Calculated properties

Formula	Symmetry	Method	Shifted branch-point energy relative to the conduction band minimum [eV]
strontium gallate	P2_1/c, no. 14	derived from HSE06 and from an estimate of the branch point (r2SCAN)	-1.137
magnesium metaborate	Pbcn, no. 60	derived from HSE06 and from an estimate of the branch point (r2SCAN)	-3.039
ZnIn2GeN4	I-42m, no. 121	derived from HSE06 and from an estimate of the branch point (r2SCAN)	0.36
BaCaGeS4	P2_1/m, no. 11	derived from HSE06 and from an estimate of the branch point (r2SCAN+rVV10)	-1.781
ordered ZnTe0.5Se0.5	R3m, no. 160	derived from HSE06 and from an estimate of the branch point (r2SCAN+rVV10)	-0.631
RaGeS3	P21/c	derived from HSE06 and from an estimate of the branch point (r2SCAN+rVV10)	-1.544
BaB2S4	Cc, no. 9	derived from HSE06 and from an estimate of the branch point (r2SCAN+rVV10)	-1.817
ordered Mg0.5Zn0.5Se	I-42d, no. 122	derived from HSE06 and from an estimate of the branch point (r2SCAN)	-1.067
SrGa2As2O7	Pnma, no. 62	derived from HSE06 and from an estimate of the branch point (r2SCAN)	-2.396
ordered MgTe0.75Se0.25	P-4m2, no. 115	derived from HSE06 and from an estimate of the branch point (r2SCAN+rVV10)	-1.224
calcium orthostannate	Pbam, no. 55	derived from HSE06 and from an estimate of the branch point (r2SCAN)	-0.975
Mg2CdSe3	Cc, no. 9	derived from HSE06 and from an estimate of the branch point (r2SCAN)	-0.783
In2AlN3	Cmc2_1, no. 36	derived from HSE06 and from an estimate of the branch point (r2SCAN+rVV10)	0.117
ordered In0.25Al0.75P	P-43m, no. 215	derived from HSE06 and from an estimate of the branch point (r2SCAN+rVV10)	-1.316
SrGeSe2	Pnma, no. 62	derived from HSE06 and from an estimate of the branch point (r2SCAN+rVV10)	-1.033
Ca6Sn2O	Fm-3m	derived from HSE06 and from an estimate of the branch point (r2SCAN)	-0.447